Simulation summary

CdAlPSe (space group R3m)
functional: r2SCAN+D3(BJ)
volume: 23.6 Å³ per atom

GaAlNAs (space group P2221)
functional: rSCAN
remark: doubtful: it includes the strain energy of another functional's geometry
formation energy: -0.50 eV per atom